First-principles data

When Cu4PbGeS4Se2 [#8] is calculated with LDA (remark: doubtful: it includes the strain energy of another functional's geometry), the ΔE_mix vs. Imm2 Cu2GeS2Se and Imm2 Cu2PbS2Se is 13.07 meV/atom.